The vacancy–vacancy complex (v_Ga–v_N) in gallium(III) nitride (GaN) (charge +1, spin 1/2, about C1 symmetry, nucleus: Ga with 4 N at 1.93 to 1.95 Å, 1.93 Å from the atom with the most spin) was studied in PBEsol on HSE06 geometries, where its quadrupole coupling eQVzz/h of ⁶⁹Ga equals 7.28 MHz and its net spin on the atom (in its Voronoi cell) equals 0.001 electrons.
Within r2SCAN on HSE06 geometries, the Ge–vacancy complex (Ge_Ga–v_Ga) in beta-gallia (space group C2/m) (charge -1, spin 1/2, on the Ga site with 4 O at a mean 1.84 Å and the Ga site with 4 O at a mean 1.84 Å, about Cs symmetry, nucleus: Ga with 6 O at 1.91 to 2.12 Å, 2.01 Å from the atom with the most spin) (remark: this charge is never the stable one) is found to have a quadrupole coupling eQVzz/h of ⁶⁹Ga of 11.8 MHz and a net spin on the atom (in its Voronoi cell) of -0.007 electrons.